DFT results

crystal & system & theory & remark & energy relative to the polar Pca21 film [meV per formula unit] \\
\hline
Ga-doped antipolar orthorhombic Pbca ZrO$_2$ with 6.25% Ga on the cation sites and 1.56% charge-compensating O vacancies on the O sites & on a (001) polar-phase template at -1% epitaxial strain, in its own energetically favored orientation, one Zr$_{30}$Ga$_2$O$_{63}$ quasirandom configuration & r²SCAN & not checked against measurements & 2.2 \\
monoclinic Hf$_{0.5}$Zr$_{0.5}$O$_2$, space group P21/c, doped with barium (6.25% of cation sites) and containing 3.12% compensating oxygen vacancies & on a (111) polar-phase template at -2% epitaxial strain, in its own energetically favored orientation, one Hf$_{15}$Zr$_{15}$Ba$_2$O$_{62}$ quasirandom configuration & r²SCAN & not checked against measurements & 22.5 \\
N-doped Pca2₁ HfO$_2$ with N substituting on 3.12% of the anion sublattice and compensating O vacancies on 1.56% of O sites & in-plane lattice fixed to that of the (111)-oriented polar phase under 0% biaxial strain, own lowest-energy orientation, Hf$_{32}$O$_{61}$N$_2$ supercell & r²SCAN & not checked against measurements & 0.0 \\
Er-substituted polar orthorhombic ZrO$_2$ with Er on 6.25% of cation sites and 1.56% of the O sites vacant to compensate it & on a (001) polar-phase template at 0% epitaxial strain, in its own energetically favored orientation, one Zr$_{30}$Er$_2$O$_{63}$ quasirandom configuration & HSE06 on r2SCAN+rVV10 geometries & not checked against measurements & 0.0 \\